According to DFT-HSE06, the (001) surface of NbSn in Cmcm (4.4 Å film) (remark: doubtful: it includes the strain energy of another functional's geometry) has a surface energy of 1.66 J/m². At the DFT-r2SCAN level, monoclinic Ga3ZnHf3 in C2/m, No. 12 shows a volume of 17.7 Å³ per atom. At the DFT-r2SCAN level, Fe substituting for Al (3-fold site) in NiAl3 in Pnma (2.08% Fe) shows a density of states within about 0.4 eV of the Fermi level of 0.293 states/eV per atom, a spin polarisation near the Fermi level of -2.32 %, a net spin moment of the cell of 2.789 μB and a largest spin moment on one atom of 2.768 μB. According to DFT-HSE06, a neutral missing oxygen atom (Va_O) (site 2 of 3) in monoclinic IrVO5 in C2/c, No. 15 (relative to the pure elements, supercell of 28 atoms) (remark: doubtful: it includes the strain energy of another functional's geometry) has a defect formation energy of 3.17 eV.